{"formula": "Si(100)(2×1)-F, one F atop each dimer atom", "case": "etch step (*Si)SiF3 + HF(g) → *SiH + SiF4(g) (HF breaking the last Si-Si back bond; once the site has reacted with 2 F2; Ge in place of one of the site's Si neighbours), 1.18 nm² cell", "xc": "transition-state theory on rev-vdW-DF2//r2SCAN+rVV10", "remark": "r2SCAN+rVV10 missed its lab check on barriers", "log10(rate/s⁻¹) per free site, from the gas at 1 Torr and 25 °C": -15.7, "log10(rate/s⁻¹) per free site, from the gas at 1 Torr and 250 °C": -8.1, "log10(rate/s⁻¹) per free site, from the gas at 1 Torr and 600 °C": -3.9, "log10 of the kinetic constant in s⁻¹ for the adsorbed molecule passing over the barrier at 25 °C": -9.2, "log10 of the kinetic constant in s⁻¹ for the adsorbed molecule passing over the barrier at 250 °C": -0.5}
{"formula": "α-cristobalite SiO2(101) with 4.9 single silanols per nm²", "case": "etch step H(g) → H (on its neighbour O), with none of the surface's bonds parted (the first reaction of H• near the Si-O back bond of (*O)2(*S)SiF; S in place of one of the site's O neighbours), 1.63 nm² cell", "xc": "transition-state theory on HSE06-D3(BJ)//r2SCAN+rVV10", "remark": "this method missed its lab check on barriers; another bond may react more easily; semilocal DFT tends to lower or remove radicals' barriers", "log10(rate/s⁻¹) per free site, from the gas at 1 Torr and 25 °C": -22.6, "log10(rate/s⁻¹) per free site, from the gas at 1 Torr and 250 °C": -10.8, "log10(rate/s⁻¹) per free site, from the gas at 1 Torr and 600 °C": -4.4}